Computed values

Calculations on NaCu2SbS4 (I-42m) with GGA-PBEsol yield a ΔH_f of -0.40 eV per atom. With revTPSS, we obtain for TaNb2W3Al2 (C2) (remark: doubtful: it includes the strain energy of another functional's geometry) a ΔH_f of -0.11 eV per atom. With MS2, we obtain for PdPtAu7 (P-31m) (remark: doubtful: it includes the strain energy of another functional's geometry) a ΔH_f of -0.01 eV per atom. With WC, we obtain for ordered NiPdGe0.5Si0.5 (P4/mmm) (remark: doubtful: it includes the strain energy of another functional's geometry) a ΔH_f of -0.41 eV per atom. Calculations on Sc3VIr4 (R-3m) with r²SCAN yield a ΔH_f of -0.91 eV per atom. With r²SCAN, we obtain for YGaH6 (Fm-3m) a ΔH_f of -0.01 eV per atom. With mBEEF, we obtain for Rb2LaInO4 (P2/m) a ΔH_f of -2.23 eV per atom. Calculations on TiRu2Ni (P4/mmm) with GGA-PBEsol yield a ΔH_f of -0.30 eV per atom. Calculations on Zr3Pd4P4 (I-42m) with PET-MAD-S 1.6 (machine-learned potential) yield a ΔH_f of -0.93 eV per atom. With MACE-MPA-0 (machine-learned potential), we obtain for CaNb2S6 (C2/m) a ΔH_f of -1.01 eV per atom. Measurements on GdOCl (P4/nmm) find a formation enthalpy of -983.7 kJ/mol, or -3.398 eV/atom (tetragonal, 298 K). With GGA-PBEsol, we obtain for matlockite-type gadolinium oxychloride a ΔH_f of -3.18 eV per atom. With r²SCAN, we obtain for Na2AlH5 (P4/mmm) a ΔH_f of -0.21 eV per atom.